harmonic transition-state theory on optB88-vdW//rev-vdW-DF2 run on reaction Cu(P(CH3)3)(Cp)* + O* → Cu(P(CH3)3)* + cyclo[CH(O)CHCHCHCH]* on Cu(111) (remark: the same calculation in rev-vdW-DF2 missed its lab check on barriers; only an estimate, as no saddle converged) finished: log10 of the forward rate constant in s⁻¹ (200 °C, per site at unit coverages) = 7.5, log10 of the forward rate constant in s⁻¹ (300 °C, per site at unit coverages) = 8.3, log10 of the forward rate constant in s⁻¹ (400 °C, per site at unit coverages) = 8.9, log10 of the backward rate constant in s⁻¹ (300 °C, per site at unit coverages) = 13.0